First-principles data

With HSE06, we obtain for Pb3Sn2HgTe6 (C2/m) a density of states within about 0.4 eV of the Fermi level of 0.179 states/eV per atom, a shear modulus (Hill average) of 16.89 GPa, a Young's modulus (Hill average) of 44.78 GPa, a Poisson's ratio (Hill average) of 0.325, a longitudinal speed of sound in a polycrystal of 2.903 km/s and a transverse speed of sound in a polycrystal of 1.477 km/s. With r²SCAN+D3(BJ), we obtain for MoGe2 (Pnma) a density of states within about 0.4 eV of the Fermi level of 0.135 states/eV per atom. Calculations on Ru13Ir3 (P4/mmm) with PBEsol yield a density of states within about 0.4 eV of the Fermi level of 1.521 states/eV per atom, a spin polarisation near the Fermi level of -2.98 % and a largest spin moment on one atom of 0.658 μB. With LDA, we obtain for niobium molybdenum titanium oxide (NbMoTi$_2$O$_8$) (No. 21) (biaxially strained by -4.5% in the (001) plane) (remark: doubtful: the average over energy may be far from the value at the Fermi level itself, and can even change the other way) a density of states within about 0.4 eV of the Fermi level of 0.443 states/eV per atom. Calculations on copper magnesium germanide (Cu$_6$MgGe) (No. 65) (Cmmm-ordered) with r2SCAN yield a density of states within about 0.4 eV of the Fermi level of 0.245 states/eV per atom and an energy relative to the P4/mmm order of 7.961 meV/atom. With r²SCAN+rVV10, we obtain for Pt1 S6 Se2 W3 (No. 156) (using the Zr$_3$PtS$_6$Se$_2$ cell parameters) a density of states within about 0.4 eV of the Fermi level of 0.541 states/eV per atom. With r²SCAN+D3(BJ), we obtain for WPt$_6$Ti$_5$ intermetallic (No. 65) a density of states within about 0.4 eV of the Fermi level of 0.754 states/eV per atom. With PBEsol, we obtain for gold tin antimonide (AuSnSb) (No. 198) (biaxially strained by +3% in the (001) plane) a density of states within about 0.4 eV of the Fermi level of 0.431 states/eV per atom, an energy relative to the unstrained cell of 17.49 meV/atom and a mean in-plane stress, positive in tension of 2.998 GPa. With PBEsol, we obtain for Mn3Co2Ni7 (Pmmm) (at 12 GPa) a density of states within about 0.4 eV of the Fermi level of 1.248 states/eV per atom, a spin polarisation near the Fermi level of 26.98 % and a largest spin moment on one atom of 2.624 μB. Calculations on Lu4Ge3 (I-43d) (at 1.5 GPa) with TM (remark: doubtful: the average over energy may be far from the value at the Fermi level itself, and can even change the other way) yield a density of states within about 0.4 eV of the Fermi level of 0.344 states/eV per atom. With PBEsol, we obtain for HfZrTi2As2 (Cmmm) a density of states within about 0.4 eV of the Fermi level of 0.581 states/eV per atom, a shear modulus (Hill average) of 76.58 GPa, a Young's modulus (Hill average) of 196.7 GPa, a highest zone-centre vibration of the computed cell of 356.9 cm⁻¹, an energy relative to the I4mm order of 0.092 meV/atom and a Poisson's ratio (Hill average) of 0.284. With r²SCAN+rVV10, we obtain for Mg4Ta2Ni3Pd3 (P4/mmm) a density of states within about 0.4 eV of the Fermi level of 0.503 states/eV per atom.